formula & symmetry & case & theory & remark & result \\
\hline
Si(001)-2×1 surface without adsorbates & - & band of the rock of NH2 bonded to Ge (one mode per cell) at the reacting site after the step NH3(g) → NH2* + H* (at neighbouring atoms of two dimers in one row (bare Ge and bare Ge)), cell covering 2.4 square nanometres & PBEsol & the product may have lower forms & harmonic frequency 857 cm-1 \\
gas-phase addition MoO2(acac)2 + Si2H6 → MoO(SiH3O)(SiH3)(acac)2 & - & acac: acetylacetonate & transition-state theory with Eckart tunneling on PBE0-D3(BJ)//ωB97X-D3(BJ) & not checked against measurements; a lower saddle may exist; may be far slower at low pressure & log₁₀ of the rate coefficient in cm³ molecule⁻¹ s⁻¹ at 100 °C in the high-pressure limit -38.3; log₁₀ of the rate coefficient in cm³ molecule⁻¹ s⁻¹ at 200 °C in the high-pressure limit -33.6; log₁₀ of the rate coefficient in cm³ molecule⁻¹ s⁻¹ at 300 °C in the high-pressure limit -30.5; log₁₀ of the rate coefficient in cm³ molecule⁻¹ s⁻¹ at 400 °C in the high-pressure limit -28.3 \\
Cu2O & Pn-3m & Zn on Cu's site next to a vacancy of O, in its lowest form at each charge & HSE06 & the supercell may bias an open shell's anisotropy; not checked against measurements & defect level E(+1/0) − E_v, hydrostatic strain with ΔV/V₀ = -1.5% 1.398 eV; defect level E(+1/0) − E_v, hydrostatic strain with ΔV/V₀ = +1.5% 1.354 eV; (+1/0) transition level above the valence band maximum under -2% biaxial (001) in-plane strain, for the lowest-energy orientation 1.326 eV; (+1/0) transition level above the valence band maximum under +2% biaxial (001) in-plane strain, for the lowest-energy orientation 1.270 eV; (+1/0) charge transition level above the VBM at -1% strain under uniaxial stress along [110], most favorable defect orientation 1.351 eV; (+1/0) charge transition level above the VBM at +1% strain under uniaxial stress along [110], most favorable defect orientation 1.352 eV \\
zirconium mononitride & Fm3̄m & randomly distributed substitutional Cu on Zr sites, 2.9 defects per 100 lattice sites, i.e. 6% of the Zr sublattice & PBEsol & - & rms displacement u_rms of atoms from their lattice sites 0.12 angstrom; peak principal strain w.r.t. the perfect crystal of equal volume, any cell, error up to 2 percentage points 0.2 % \\
SiH₃N(CH₃)₂ adsorbed on Si-terminated Mo₃Si(110) precovered with 8.9 Cl per nm² & - & 1.35 nm² of surface per periodic cell & r²SCAN+rVV10//rev-vdW-DF2 & the same calculation in rev-vdW-DF2 missed its lab check on clean surfaces; it binds differently on the clean surface & change in adsorption energy relative to the clean surface (positive = weaker binding) 1.94 eV \\
antipolar orthorhombic (Pbca) HfO2 with Ce on 6.25% of the cation sites & - & clamped to the polar phase's (001) plane at +3% biaxial strain, in its own lowest orientation, one quasi-random Hf30Ce2O64 cell & HSE06 on r²SCAN+rVV10 geometries & not checked against measurements & calculated band gap (counting any defect levels) 3.9 eV \\
otherwise H-covered diamond(110) & - & reaction CH3* + H* → CH4(g) (recombinative desorption) at two bonded surface atoms (C-CH3 and C-H), 1.07 nm² cell & ωB97M-V//r²SCAN+rVV10 & r2SCAN+rVV10 missed its lab check on barriers; a higher saddle may lie on the way; the saddle covers only part of the step & activation barrier from the start of the path 3.55 eV; reverse reaction barrier relative to the adsorbed product state 1.34 eV \\
near-interface Zn_Si in an a-SiO₂/a-InGaZnO₄ stack & - & within a-SiO₂, 1.0 Å beyond interface 1, first shell of 4 O & HSE06 & one site in one model; includes a wider rearrangement of the stack; involves a charge at which the stack's own anions bond to each other; not converged with the cell's size; this method missed its lab check; includes rebonding & mass-weighted structural difference between the equilibrium geometries in charge states +1 and -2 21.3 amu^½ Å \\